Calculated properties

- reaction Ir(MeCp)(chd)* + O* → Ir(chd)* + cyclo[C(CH3)(O)CHCHCHCH]* on Ir(111) precovered with 5.0 O per nm², 1.61 nm² cell, chd: 1,3-cyclohexadiene: optB88-vdW//rev-vdW-DF2 (remark: the same calculation in rev-vdW-DF2 missed its lab check on clean surfaces' barriers; the path may rise further; only an estimate, as no saddle converged) activation barrier from the separately adsorbed reactants 1.82 eV
- reaction of adsorbed BF with adsorbed H to form adsorbed HF and adsorbed B on rhodium (100): RPBE//rev-vdW-DF2 activation barrier from the separately adsorbed reactants 2.00 eV